Al₃As₂Sb [Imm2]
functional: PBEsol
lowest optical phonon at the zone centre (negative if imaginary): 70.95 cm⁻¹

HgMg3Te4 [Amm2], +2% uniaxial strain along [001], other dimensions held
functional: r2SCAN
lowest optical phonon at the zone centre (negative if imaginary): 24.83 cm⁻¹

TlAgGeF₆ [P312]
functional: PBEsol
lowest optical phonon at the zone centre (negative if imaginary): 15.46 cm⁻¹

GaZn₂SrSi [I4mm]
functional: r2SCAN
lowest optical phonon at the zone centre (negative if imaginary): 83.10 cm⁻¹

AlAg₂AsS₄ [P1], +2.4% (001) biaxial strain, out-of-plane dimension fixed
functional: PET-MAD-S 1.6 (machine-learned potential)
lowest optical phonon at the zone centre (negative if imaginary): 27.13 cm⁻¹

TlLi₂I₃ [P-4m2]
functional: r2SCAN
lowest optical phonon at the zone centre (negative if imaginary): 17.89 cm⁻¹
mean electronic relative permittivity: 3.936
long-wavelength refractive index (mean over directions): 1.984

In₂Na₂S₃Te [C2]
functional: PBEsol
lowest optical phonon at the zone centre (negative if imaginary): 53.82 cm⁻¹
mean electronic relative permittivity: 5.216
long-wavelength refractive index (mean over directions): 2.284

Sc₆Mg₂BO [Fm-3m]
functional: PBEsol
lowest optical phonon at the zone centre (negative if imaginary): 67.71 cm⁻¹

Te [P3₁21], [0001] axis strained uniaxially by -0.5%
functional: PBEsol+D3(BJ)
remark: doubtful: it relaxed to a cell whose proportions differ from the given one's by over 8%
lowest optical phonon at the zone centre (negative if imaginary): 76.11 cm⁻¹

ZnAgPO₄ [I-4], (001)-plane biaxial strain: -1.6%
functional: r2SCAN+D3(BJ)
lowest optical phonon at the zone centre (negative if imaginary): 82.14 cm⁻¹
mean electronic relative permittivity: 2.914
long-wavelength refractive index (mean over directions): 1.707
birefringence (extraordinary less ordinary index): -0.001

InRb₂SbI₆ [R3], at 1 GPa
functional: MACE-MPA-0+D3(BJ) (machine-learned potential)
remark: doubtful
lowest optical phonon at the zone centre (negative if imaginary): 13.08 cm⁻¹

ThCd₂S₄ [Cmmm]
functional: PBEsol
lowest optical phonon at the zone centre (negative if imaginary): 17.73 cm⁻¹

TaNb₂ [C2/m], [100] axis strained uniaxially by +0.5%
functional: HSE06
lowest optical phonon at the zone centre (negative if imaginary): 137.5 cm⁻¹

SnTe [R-3m], on the lattice of PtTe
functional: r2SCAN+rVV10
lowest optical phonon at the zone centre (negative if imaginary): 128.7 cm⁻¹

infinite-layer CuCaO₂
functional: PBEsol
lowest optical phonon at the zone centre (negative if imaginary): 114.7 cm⁻¹

Ta2AuZn [P4/mmm]
functional: HSEsol
lowest optical phonon at the zone centre (negative if imaginary): 95.06 cm⁻¹